Simulation summary

We ran r²SCAN+D4 on HgSi2H6 [P21/c] and found that its non-dispersion-corrected lattice energy is 40.3 kJ mol⁻¹.